Simulation summary

Within r2SCAN+rVV10, manganese cluster (n = 6) on a graphene support (minimum-energy surface-parallel geometry) (remark: the flat form may be barely stable, or a saddle) is found to have a minimum Mn–Mn distance within the cluster of 2.39 Å, a shortest distance to a surface C atom of 2.16 Å, a qB(cluster) of 1.90 e, a ms of the cluster (Hirshfeld, net) of 6.6 μB and an adhesion energy of the cluster to the support, without cluster relaxation energy (positive = attractive) of 1.59 eV.